Computed values

rMS-RPBEl run on Sn₂AgLa₂ (P4/mbm, no. 127) (remark: doubtful: it includes the strain energy of another functional's geometry) finished: E_f = -0.69 eV/atom
r²SCAN run on ScRbFr₂F₆ (Fm3̄m, no. 225), substitutional titanium on the scandium site, 1 in every 4 substituted finished: length of lattice vector a = 9.422 Å, ⟨d⟩ from the doped site to its 6 NNs = 1.988 Å, ΔV/V (per-atom volumes) = -0.672 %
r2SCAN+rVV10 run on In2MnTeO8 (Cmmm), Pb substituting for In, 1 in 4 (remark: doubtful) finished: computed largest gap near E_F = 0.209 eV
rVV10 run on VMoSe₂Te₂ (Pm, no. 6), sheet, layer count 3 finished: energy of cleavage = 0.52 J/m2
MACE-MPA-0 (machine-learned potential) run on SnW₃ (Pm3̄n, no. 223) finished: mean atomic volume = 16.6 Å³/atom
GGA-PBEsol run on InAu₃Sb₂(100) slab (I4/mmm, no. 139), 4.0-Å-thick slab finished: specific surface energy = 0.56 J/m2
OFR2 run on NiSnSb (R-3m), In substituting for Sn, 12.5% In finished: DOS near E_F (about ±0.4 eV) = 0.494 states/eV per atom
SCAN+rVV10 run on CrNa₂F₄ (P2₁/c, no. 14) finished: magnetization M = 0.57 Bohr magnetons per atom
HSEsol run on V₅Ba₅O₁₄ (P3̄m1, no. 164), substitutional phosphorus on the vanadium site (site 2 of 3), 1 in every 5 substituted finished: DOS near E_F (about ±0.4 eV) = 0.001 states/eV per atom, total spin magnetic moment of the cell = 5 Bohr magnetons, maximum spin magnetic moment on a single atom = 2.057 Bohr magnetons
WC run on MnV₂Ti₂ (I4/mmm, no. 139) finished: DOS near E_F (about ±0.2 eV) = 1.202 states/eV per atom
LDA run on 413 MAX phase AlTi₄N₃, substitutional indium on the aluminum site, with 12.5% indium finished: computed highest occupied to lowest unoccupied eigenvalue gap = 0.000 eV
GGA-PBEsol run on NiPt₂W(100) slab (I4/mmm, no. 139), 5.7-Å-thick slab finished: specific surface energy = 2.95 J/m2
GGA-PBEsol run on Mn₃WTi₂ (P4/mmm, no. 123), substitutional iron on the manganese site (8-fold site), with 8.33% iron (remark: doubtful: the average over energy may be far from the value at the Fermi level itself, and can even change the other way) finished: DOS near E_F (about ±0.4 eV) = 0.655 states/eV per atom
PET-OMAD-S (machine-learned potential) run on Hf₂C (R3̄m, no. 166) finished: E_f = -0.71 eV/atom
r2SCAN+D3(BJ)-ATM run on SnZrS₃Se (Pmn2₁, no. 31), sheet, layer count 5 (remark: doubtful) finished: E_vac − E_CBM = 6.17 eV
vdW-DF3-opt2 run on CuNiRu₂(110) slab (P4/mmm, no. 123), 3.6-Å-thick slab (remark: doubtful) finished: DOS near E_F (about ±0.2 eV) = 1.554 states/eV per atom
HSE run on In₅As₂Sb₃(112̄0) slab (R3̄m, no. 166), 8.2-Å-thick slab finished: computed VBM–CBM gap = 0.00 eV; vs experimental value: bulk InAs0.4Sb0.6 (alloy, F-43m): optical gap 0.1 eV (298 K, approximate composition of gap minimum; may be raised by Moss-Burstein shift, optical absorption)
r²SCAN run on AlMo₄Nb₂Ti (R3̄m, no. 166), neutral antisite aluminum on the molybdenum sublattice (14-fold site), 32-site supercell finished: average outward breathing displacement of the defect's nearest neighbours = 0.015 Å, displacement d_max of the most displaced host atom = 0.038 Å
HSE run on Y2Au2Bi (P4/mbm), (100) surface, 3.9 Å film (remark: doubtful: it includes the strain energy of another functional's geometry) finished: specific surface energy = 0.87 J/m2
HSE run on HfZnN₂(112̄0) slab (R3̄m, no. 166), 5.0-Å-thick slab finished: mean NN distance = 1.889 Å, film thickness measured between the outermost atomic centers = 3.503 Å, smallest interatomic separation = 1.816 Å
r²SCAN run on Nb₃TiCN₃(112̄0) slab (R3m, no. 160), 4.6-Å-thick slab finished: DOS near E_F (about ±0.2 eV) = 0.576 states/eV per atom
LDA run on MnSe₂O₅(001) slab (C2/c, no. 15), 7.6-Å-thick slab finished: maximum spin magnetic moment on a single atom = 4.779 Bohr magnetons
HISS+SOC run on BaScTe3 (C2/m) finished: computed VBM–CBM gap = 1.62 eV
AM05 run on CeNiSb2 (P4/nmm), neutral Ce vacancy, 32-atom cell, from the pure elements (remark: doubtful: it includes the strain energy of another functional's geometry) finished: formation enthalpy = 3.88 eV